Computed values

Task: estimate the scalar-relativistic PBE0 result for an isolated pair of neutral Kr and Ir atoms (lowest electronic state found, head-on collision, by centre-of-mass energy) (remark: not checked against measurements; lacks spin-orbit coupling, which matters here).
Answer: apsis of the collision at 1 eV 2.154 angstrom, apsis of the collision at 3 eV 1.928 angstrom, apsis of the collision at 10 eV 1.690 angstrom, apsis of the collision at 30 eV 1.448 angstrom and apsis of the collision at 100 eV 1.178 angstrom

Task: estimate the r²SCAN on HSE06 geometries result for copper substituting for titanium in antiferrodistortive SrTiO3 (charge -2, spin 1/2, about C1 symmetry, nucleus: Ti with 6 O at 1.80 to 2.06 Å, 3.86 Å from the atom with the most spin) (remark: hardly checked against measurements for such a metal; some of the distortion may be the host's own; in a test radical the isotropic part was over 25% off the all-electron value).
Answer: A_iso(⁴⁷Ti) -4.40 MHz and axial component of the ⁴⁷Ti hyperfine tensor, (A∥ − a_iso)/2 -0.42 MHz

Q: What does HSE06 ΔSCF on r²SCAN geometries give for an In atom (with a share of the trapped electrons; neighbours O at 2.16, 2.23, 2.37 and 2.38 Å; nearest metal In at 2.97 Å; 3.39 Å from the defect) at interstitial H (charge -1; as a hydroxyl; nearest metals In at 2.4 Å, Zn at 2.6 Å, In at 2.8 Å, In at 2.8 Å and In at 3.1 Å) in non-crystalline In–Ga–Zn oxide with [In]:[Ga]:[Zn] = 4:1:1 (remark: not checked against measurements; a learned potential made the glass; metals trap two of the electrons, and in HSE06 such forms are almost never as stable as charge +1; includes a lasting rearrangement of the glass; without the cell's charged background, about 0.2 eV higher per unit of positive charge)?
A: The ΔE_B(In 3d) with respect to the pristine-film In average is -0.31 eV.

Task: estimate the optB88-vdW//rev-vdW-DF2 result for adsorbed SiCl(CH3)2 on Ni(111) (remark: the same calculation in rev-vdW-DF2 missed its lab check).
Answer: ΔE_form (ref. CH4(g), SiH4(g), HCl(g), H2(g)) -1.79 eV